Compound	Case	Method	Remark	Result
N replacing O, plus added F, near the interface of an amorphous Al2O3 layer on amorphous InGaZnO4	6.5 Å into the amorphous InGaZnO4 from interface 1	HSE06	one site in one model; its depth differs with its charge; this method missed its lab check	Fermi contact coupling of 14N at the atom carrying the most spin, charge state +5 132.7 MHz
a Ga vacancy with added 2 H near the interface of Al2SiO5 on GaN(0001)	3.5 Å into the GaN from interface 1, the Ga face, (0001), of GaN against Al2SiO5	HSE06	one site in one model; this method missed its lab check	Fermi contact coupling of 14N at the atom carrying the most spin, charge state +4 17.3 MHz
•N≡Si2Ga dangling bond with an added H, near the interface of Si3N4 on polar-face Al0.25Ga0.75N	1.4 Å into the amorphous Si3N4 from interface 1, the metal face, (0001), of Al0.25Ga0.75N against Si3N4	HSE06	one site in one model; the defect moves or rebonds away from this site; this method missed its lab check	Fermi contact coupling of 14N at the atom carrying the most spin, charge state +1 21.2 MHz
N substituting for O near the a-HfO2/a-InGa3Zn2O8 interface	1.9 Å into the amorphous HfO2 from interface 1, at a site bonded to 3 Hf + 1 Zn	HSE06	one site in one model; this method missed its lab check	Fermi contact coupling of 14N at the atom carrying the most spin, charge state 0 30.3 MHz